Simulation summary

According to PBE+D3(BJ), a sheet of Bi2Sb2SeTe5 in Pm (2 layers) has an average nearest-neighbor distance ⟨d<sub>NN</sub>⟩ of 2.966 angstrom, a thickness d from the bottommost to the topmost atom of 17.54 angstrom and a mean spacing of neighbouring layers of 10.01 angstrom. According to DFT (LDA), La<sub>2</sub>NiSi<sub>3</sub>(11-20) in P-6m2 (8.1 Å thick film) has an average nearest-neighbor distance ⟨d<sub>NN</sub>⟩ of 2.510 angstrom, an extent of the slab's atomic coordinates along the surface normal of 6.229 angstrom and a shortest interatomic contact of 2.244 angstrom.